Compound, Symmetry, Functional, Calculated energy band gap [eV]
rhombohedral InPo, "R3m, rhombohedral", HSE06, 0.06
MnCo10B3, Fm-3m, r²SCAN, 0.00